Calculated properties

- HfPtGe (P-62m, #189): DFT-PBEsol electronic DOS in a window of about ±0.4 eV centered on the Fermi energy 0.406 states/eV per atom